DFT results

Crystal, Symmetry, System, Method, Theoretical bandgap [eV]
CuPdSn8, C222, in the PdAuSn8 lattice, DFT (LDA), 0.00